Simulation summary

* Hg5S2Se2Te (#44): PET-MAD-S 1.6 (machine-learned potential) lowest optical phonon at the zone centre (negative if imaginary) 17.09 cm⁻¹
* SrMg2Zn2 (C2/m): MACE-MPA-0 (machine-learned potential) formation energy -0.15 eV per atom